Computed values

Compound & Symmetry & Case & Functional & Remark & Result \\
\hline
clean (110) surface of tungsten & - & reaction [C3H7O]* + Mo(CO)6 → [C3H7O]Mo(CO)5* + CO at a full inhibitor layer of isopropanol (bound by iPrOH → C3H7O* + ½ H2; 4.0 per nm²), 1.48 nm² cell & optB88-vdW//r2SCAN+rVV10 & not checked against measurements; from a constrained structure, not a true saddle; the top may be a constrained point on the way into the layer & saddle-point energy relative to the isolated reactants 1.56 eV \\
amorphous In-Ga-Zn oxide (In:Ga:Zn = 4:2:3) & - & In atom (bonded to 5 O at 2.02 to 2.25 Å), defect-free, quenched sample 3 & r2SCAN with semicore states & such values missed their lab check, which had only other elements; a learned potential made the glass & ¹¹⁵In quadrupole coupling C_Q (eQV_zz/h) 237 MHz \\
Ca1 P2 Rh2 & I4/mmm, No. 139 & r2SCAN structure & r2SCAN + spin-orbit coupling & - & ballistic-limit conductance per cross-sectional area, current crossing the (001) plane 0.495 ×10¹⁵ S/m²; ballistic-limit conductance per cross-sectional area, current crossing the (100) plane 0.286 ×10¹⁵ S/m²; ballistic-limit conductance per cross-sectional area, current crossing the (110) plane 0.287 ×10¹⁵ S/m²; ballistic-limit conductance per cross-sectional area, current crossing the (101) plane 0.319 ×10¹⁵ S/m²; ballistic-limit conductance per cross-sectional area, current crossing the (111) plane 0.306 ×10¹⁵ S/m² \\
two-atom system of uncharged Ti and Ge in free space & - & lowest electronic state found, positive if the Ge end is positive & scalar-relativistic r2SCAN & - & dipole moment μ at an interatomic distance of 1.2 Å -1.90 D; dipole moment μ at an interatomic distance of 1.3 Å -2.17 D; dipole moment μ at an interatomic distance of 1.4 Å -2.49 D; dipole moment μ at an interatomic distance of 1.5 Å -2.71 D; dipole moment μ at an interatomic distance of 1.6 Å -2.01 D; dipole moment μ at an interatomic distance of 1.8 Å -2.90 D \\
removal of one hydrogen atom from an isolated HOI molecule to leave IO & - & - & ωB97M-V//ωB97X-D3(BJ) & not checked against measurements & D_0 4.16 eV \\
two-atom system of uncharged Co and Hf in free space & - & lowest electronic state found, spin-unrestricted & scalar-relativistic r2SCAN & - & ⟨S²⟩(R = 0.3 Å) 8.76; ⟨S²⟩(R = 0.35 Å) 8.76; ⟨S²⟩(R = 0.4 Å) 8.77; ⟨S²⟩(R = 0.45 Å) 3.81; ⟨S²⟩(R = 0.5 Å) 3.76; ⟨S²⟩(R = 0.6 Å) 3.75 \\
S1 Zn1 & F$\bar{4}$3m, No. 216 & 90-degree Shockley partial, Burgers vector 1/6⟨112⟩, line along ⟨110⟩, glide plane (111), core structure: glide set, unreconstructed, dipole array with cores 18 Å apart & r²SCAN & not checked against measurements & min. bond angle (Zn core) 90 degrees; maximum bond angle at the Zn core 121 degrees; lower bound of the signed atomic volume change (Voronoi, vs. bulk) at the zinc core -3.8 %; maximum Voronoi volumetric strain of an atom at the Zn core, relative to bulk 13.2 % \\
an isolated pair of neutral He and Li atoms & - & lowest electronic state found & scalar-relativistic r2SCAN & - & HOMO level at 1.2 Å separation -2.78 eV; HOMO level at 1.3 Å separation -2.77 eV; HOMO level at 1.4 Å separation -2.77 eV; HOMO level at 1.5 Å separation -2.78 eV; HOMO level at 1.6 Å separation -2.80 eV; HOMO level at 1.8 Å separation -2.85 eV \\